Simulation summary

| Formula | Symmetry | System | Theory | Remark | Result |
|---|---|---|---|---|---|
| amorphous multicomponent oxide with In, Ga and Zn cations in a mole ratio of 2:1:3 | - | In atom (bonded to 6 O; 3.86 Å from the defect) at interstitial H (charge -1; as a hydroxyl; nearest metals In at 2.5 Å, In at 2.5 Å, Zn at 2.9 Å, In at 2.9 Å and Zn at 3.0 Å) | r2SCAN meta-GGA | not checked against measurements; a learned potential made the glass; metals trap two of the electrons, and in HSE06 such forms are almost never as stable as charge +1; includes a lasting rearrangement of the glass; without the cell's charged background, about 0.2 eV higher per unit of positive charge; with the core hole its sign may differ | initial-state In 1s binding-energy shift (relative to its element's mean in the defect-free film) 0.15 eV; initial-state In 1s binding-energy shift (relative to the same atom without the defect) 0.18 eV |
| 5-atom Mn cluster on the Ag(111) surface | - | no chemical reaction with the support | RPBE | the same calculation in r2SCAN+rVV10 missed its lab check | energy of the heaped or upright form less the flat-lying form 0.07 eV |
| Pt5 cluster adsorbed on clean RuAl(110) | - | lowest-energy non-flat-lying structure | DFT (PBEsol) | - | shortest Pt-Pt distance within the cluster 2.64 Å; shortest distance to a surface Al atom 2.43 Å; net Bader charge on the cluster -2.30 e; net Hirshfeld spin moment on the cluster 0.0 μB; adhesion energy against the free cluster frozen in this shape (positive if bound) 14.67 eV |
| otherwise hydrogen-terminated Si(110) surface | - | band of the Si-H stretch of SiH bonded to three Si (4 modes per cell) beside the reacting site before the step GeCl4(g) → GeCl3* + Cl* (at two bonded surface atoms (bare Si and bare Si)), 1.3 nm² per periodic cell | DFT (PBEsol) | not checked against measurements | infrared intensity (per cell, field normal to the surface) 31 km/mol |
| otherwise bare GaN(10-10) | - | reaction NH3(g) + CH3* → NH2* + CH4(g) (exchange with a surface group; the molecule's H atom bonds to the surface group's C atom, and the rest of the molecule stays on the surface) at a surface In atom next to N, H on an adjacent N, 1.32 nm² surface cell | RPBE//r2SCAN+rVV10 | not checked against measurements | activation barrier (from the adsorbed state) 1.57 eV; transition-state energy (relative to the separated reactants) 0.64 eV; reverse barrier (from the adsorbed products) 1.06 eV |
| Al3Sc | Pm-3m | randomly distributed substitutional In on Al sites, c = 5.8/100 per lattice site, or 8% relative to Al sites only, static ions, directional average | LDA + Kubo-Greenwood on PBEsol geometries | the extrapolation to zero broadening is over 20% unsure | residual resistivity 4.3 μΩ cm; residual resistivity per defect concentration 0.75 μΩ cm per % of sites |
| shorted metal-ferroelectric-metal structure of Pca2_1 Hf0.5Zr0.5O2(001) with O-terminated RuO2(100) as top and bottom electrodes | - | 8 cation planes thick, ordered alloy, rutile RuO2 strained to fit the film, abrupt single-domain model, polarization counted from cubic fluorite, with 1/2 O removed and 1/2 N added for each outermost cation at its top interface, polarized toward the top interface | LDA on r2SCAN+rVV10 geometries | not checked against measurements; an electrode reconstructed; the film became distorted at an interface; sensitive to spin in the reference capacitor; the reference film became distorted at an interface | shift of the top interface's electron barrier from the stoichiometric interface's -0.14 eV |
| Al_Ga substitutional defect near the Al2O3/GaN(0001) interface | - | 3.5 Å into the GaN from interface 1, the Ga face, (0001), of GaN against Al2O3, at a site bonded to 4 N, Fermi level at the VBM of GaN, against fcc Al and α-Ga | HISS | one site in one model; a hybrid's energy for a metal is a doubtful reference; not checked against measurements | formation energy (charge 0) -1.92 eV |
| GaAs | F-43m | Cr on Ga's site at the Ga core of the perfect 60° dislocation, Burgers vector 1/2⟨110⟩, line along ⟨110⟩, glide plane (111), core structure: glide set, with a 5/7 ring and a single period, one defect per 16.0 Å of line | HSE06 on r2SCAN geometries | the same calculation in r2SCAN missed its lab check in Si; includes the potential of a charged line, which depends on the cell | binding energy to the dislocation (positive if they attract, charge -1) 0.89 eV |
| amorphous SiO2 with 4.1 OH per nm² | - | band of the rock of CH2 bonded to C and N (mixed with the rock of CH3 bonded to C; one mode per cell) at the reacting site after the step O-H* + (O)2Hf(NEtMe)2* → (O)3Hf(NEtMe)* + HNEtMe (earlier: Hf(NEtMe)4 binds at O-H and loses NEtMe as HNEtMe, then the grafted group loses NEtMe as HNEtMe to another O-H), 1.5 nm² cell | DFT (PBEsol) | not checked against measurements; one small patch, and a learned potential made the glass; the product may have lower forms | infrared intensity (per cell, field normal to the surface) 2.8 km/mol |
| isolated Zn adatom on Ru(0001) | - | - | r2SCAN+rVV10 | this method missed its lab check on metal adatoms; the program warned about an electronic state | adsorption energy from the free atom (negative if bound) -2.072 eV |
| baddeleyite-type HfO2 | - | substitutional S impurity at the O site next to a native O interstitial, lowest-energy configuration for each charge state | r2SCAN meta-GGA | not checked against measurements | lowest principal value of the elastic dipole (positive if it expands the crystal) (charge -2, Fermi level at the valence band top) 4.6 eV; middle principal value of the elastic dipole (positive if it expands the crystal) (charge -2, Fermi level at the valence band top) 14.5 eV; highest principal value of the elastic dipole (positive if it expands the crystal) (charge -2, Fermi level at the valence band top) 25.1 eV |